First-principles data

| formula | space group | case | method | largest shift of a host atom [Å] |
|---|---|---|---|---|
| Sc4SbTe3 | Cmmm | neutral interstitial Sc, 32-atom supercell | DFT (r2SCAN) | 0.721 |
| Al5Ni2Ti | I4/mmm | neutral He interstitial, 32-atom supercell | DFT (r2SCAN) | 0.211 |